We ran r2SCAN on the (010) surface of monoclinic Pt$_3$Cu$_7$ (space group C2/m, No. 12) (3.7 Å film) and found that its work function is 4.93 eV.
We ran PBEsol+SOC on the (100) surface of monoclinic TiAgIn (space group C2/m, No. 12) (14.3 Å film) (remark: doubtful) and found that its work function is 4.11 eV.
We ran r²SCAN+SOC on the (101) surface of tetragonal Mo$_4$BSi (space group P4/mcc, No. 124) (5.5 Å film) and found that its work function is 4.17 eV.
We ran HSE06 on the (11$\bar{2}$0) surface of hexagonal MnPtGe (space group P$\bar{6}$m2, No. 187) (6.4 Å film) and found that its magnetic moment per atom is 1.46 Bohr magnetons per atom.
We ran r2SCAN on orthorhombic Ru$_3$Co$_3$Rh$_2$ (space group Pmm2, No. 25) and found that its V/N is 12.7 Å3/atom.
When a $\mathrm{Al_{i}}$ (q = 0) center in tetragonal YNi$_2$Al$_2$ (space group I4/mmm, No. 139) (30-atom cell) is calculated with HSE12s, the DOS within ~0.4 eV of E$_F$ is 0.508 states/eV per atom.
When a $\mathrm{Nb_{V}}$ center (next to 8 Pd and 4 V) in orthorhombic V$_3$Pd$_5$ (space group Cmmm, No. 65) (1 in 12) is calculated with HSE06 (remark: doubtful: it includes the strain energy of another functional's geometry), the substitution energy is -0.15 eV.
When a $\mathrm{Cr_{Mo}}$ (q = 0) center in tetragonal Mo$_2$CrPtN (space group P4/mmm, No. 123) (30-atom cell, from the pure elements) is calculated with PBEsol, the ΔE$_f$ is 0.10 eV.
We ran mBEEF on a $\mathrm{Te_{Br}}$ center (site 1 of 3) in orthorhombic ZrIBr$_2$ (space group Amm2, No. 38) (1 in 16) (remark: doubtful: it includes the strain energy of another functional's geometry) and found that its substitution energy is 1.12 eV.
When a (11-20) film of Sc2SnN (about 10 Å thick (on the ordered crystal's own axes), with Al for the outermost Sc) is calculated with WC, the work function is 4.18 eV.
When a $\mathrm{Bi_{Ge}}$ center in tetragonal ordered Y$_2$Si$_{0.5}$Ge$_{0.5}$S (space group I$\bar{4}$m2, No. 119) (1 in 4) is calculated with PBEsol, the DOS within ~0.4 eV of E$_F$ is 0.221 states/eV per atom.
We ran rVV10 on monoclinic NbWS$_3$Se (space group P2$_1$/m, No. 11) and found that its enthalpy of formation is -0.93 eV per atom.
We ran PET-MAD-S 1.6 (machine-learned potential) on a $\mathrm{Bi_{Te}}$ center (site 2 of 2) in triclinic Ge$_6$SSe$_3$Te$_2$ (space group P1, No. 1) (1 in 8) (remark: doubtful: it relaxed to a cell whose proportions differ from the given one's by over 8%) and found that its substitution energy is 1.04 eV.
When MgHN (space group Ama2) is calculated with mBEEF, the enthalpy of formation is -0.71 eV per atom.
We ran r2SCAN on a $\mathrm{v_{In}}$ (q = 0) center (next to 3 P and 1 Sb) in trigonal In$_2$Ga$_4$P$_3$Sb$_3$ (space group P3m1, No. 156) (48-atom cell, from the pure elements) and found that its ΔE$_f$ is 3.40 eV.
We ran TM on the (100) surface of orthorhombic MgZrN$_2$ (space group Pnma, No. 62) (9.6 Å film) and found that its calculated VBM–CBM gap is 1.83 eV.
When a $\mathrm{Ge_{S}}$ center (site 1 of 8) in monoclinic AsS$_2$ (space group P2$_1$, No. 4) (1 in 16) is calculated with HISS+SOC, the calculated maximum gap around the Fermi energy is 1.713 eV and the calculated highest occupied to lowest unoccupied eigenvalue gap is 1.713 eV.
We ran LDA on a $\mathrm{Al_{Sn}}$ center in orthorhombic Cd$_2$SnO$_4$ (1 in 4) and found that its substitution energy is -1.29 eV.
We ran GAM on a $\mathrm{v_{Rb}}$ (q = 0) center (site 3 of 3) in rhombohedral Rb$_3$BiF$_6$ (space group R3, No. 146) (30-atom cell) and found that its calculated maximum gap around the Fermi energy is 4.246 eV and its calculated highest occupied to lowest unoccupied eigenvalue gap is 0.424 eV.
When cubic Pd$_7$Cu (space group Fm$\bar{3}$m, No. 225) is calculated with PBEsol (remark: doubtful), the DOS within ~0.4 eV of E$_F$ is 1.393 states/eV per atom.
We ran HSE06 on a neutral Li vacancy in Li2BaMnV2O8 (space group P-3) (42-atom cell, from the pure elements) (remark: doubtful: it includes the strain energy of another functional's geometry) and found that its ΔE$_f$ is 4.14 eV.
When a (001) slab of SrZn (about 12 Å thick, with Cd for the outermost Zn) is calculated with PBEsol, the DOS within ~0.2 eV of E$_F$ is 0.941 states/eV per atom.
We ran HISS on the (110) surface of Sc2MoMn (space group P4mm) (6.4 Å film) and found that its work function is 3.54 eV.
When the (010) surface of orthorhombic ZrNiGe (space group Pnma, No. 62) (7.7 Å film) is calculated with HSE06, the calculated VBM–CBM gap is 0.00 eV.
We ran r2SCAN on a neutral H interstitial in CoNiCr4S8 (space group I-4m2) (28-atom cell) (remark: doubtful) and found that its DOS within ~0.4 eV of E$_F$ is 0.366 states/eV per atom, its spin polarisation near the Fermi level is 44.81 %, its total spin magnetic moment of the cell is 23.36 μ_B and its largest local spin magnetic moment μ$_{spin}$ is 2.943 μ_B.
When Ta substituting for Sr in cubic perovskite SrFeO3 (space group Pm-3m) (1 in 7) is calculated with PBEsol+DMFT, the highest long-lived on-site d-electron moment in the paramagnetic (PM) phase is 4.285 μ_B and the largest instantaneous d-shell magnetic moment is 4.369 μ_B.
When As substituting for Se in rock-salt SnSe (space group Fm-3m) (1 in 16) is calculated with TM (remark: doubtful: it includes the strain energy of another functional's geometry), the substitution energy is 0.77 eV.
When the (101) surface of tetragonal Sr$_2$Cu (space group I4/mcm, No. 140) (10.3 Å film) is calculated with r²SCAN+D4+SOC (remark: doubtful: it includes the strain energy of another functional's geometry), the surface energy is 0.41 J/m^2.
When a $\mathrm{Pd_{Rh}}$ center (next to 1 Au and 6 La) in rhombohedral La$_6$Rh$_2$CoAu (space group R3, No. 146) (1 in 8) is calculated with HSE06, the substitution energy is 0.15 eV.
When the (11$\bar{2}$0) surface of trigonal HfZrCSb (space group P$\bar{3}$m1, No. 164) (8.5 Å film) is calculated with BEEF-vdW, the work function is 4.15 eV.
We ran HISS on the (11$\bar{2}$0) surface of hexagonal Be$_2$Zr (space group P6/mmm, No. 191) (9.5 Å film) and found that its calculated VBM–CBM gap is 0.00 eV.
When Sb substituting for Se in Cs2AgNbSe4 (space group C2/c) (1 in 16) is calculated with r2SCAN (remark: doubtful), the calculated maximum gap around the Fermi energy is 0.979 eV.